Calculated properties

| compound | space group | system | functional | remark | result |
|---|---|---|---|---|---|
| Zn2TeSe | P-4m2 | - | HSE | - | volume per atom 26.0 Å³/atom |
| Mn3Fe6Ni4Pd2 | P-1, triclinic | - | GGA-PBEsol | doubtful | magnetic moment per atom 0.63 μB per atom |
| Li2BeSn | F-43m, cubic | - | SevenNet-0 (machine-learned potential) | - | wavenumber of the lowest-lying optical phonon at the Brillouin zone centre (negative if imaginary) 187.0 cm⁻¹ |
| HgPbF6 | R-3, rhombohedral | cell parameters taken from HgCrF6 | HSE | - | calculated energy band gap 3.17 eV |
| Ti2AsPSe8 | C2/m | -1.2% biaxial strain in the (001) plane | r²SCAN+D3(BJ) | - | volume per atom 21.9 Å³/atom |
| RbK4AgAs2 | R-3m | - | r²SCAN | - | conduction-band effective mass 0.22 m₀ |
| BaCu2S2 | I4/mmm | -1.5% uniaxial strain along [110] | vdW-DF-cx | without LO-TO splitting | highest-frequency Γ mode without LO–TO splitting 299 cm⁻¹ |
| MgCdHg2Se4 | P3m1, trigonal | ε_biax = -1% in the (0001) plane | r²SCANh | - | calculated lowest direct band-gap energy E_dir 0.592 eV |